Computed values

Co₂CrGaO₆ (R3) | vdW-DF-C09 | maximum site-projected spin moment: 2.440 μ_B
YPd₂Sn₂ (I4/mmm) | PET-MAD-S 1.6 (machine-learned potential) | K0: 95 GPa
SrAlBi2 (P4/mmm) | r2SCAN | average volume per atom: 29.6 Å3/atom
TiAu₂Ga (P4/mmm) | r2SCAN-L (remark: doubtful: it includes the strain energy of another functional's geometry) | formation enthalpy: -0.24 eV per atom
MnFe8Pt3 (Pmmm) | HSE06 (remark: not the ground state; doubtful: it relaxed to a cell whose proportions differ from the given one's by over 8%) | formation enthalpy: -0.35 eV per atom
ErZrBi (P4/nmm) | PBEsol | magnetization M: 0.81 μB/atom
Sb3AsBi12 (R3m) | r2SCAN | calculated energy gap: 0.00 eV
Ti₆IrCu (I4/mmm) | SCAN+rVV10 | mean density of states in a window of roughly ±0.2 eV centred on EF: 0.944 states/eV per atom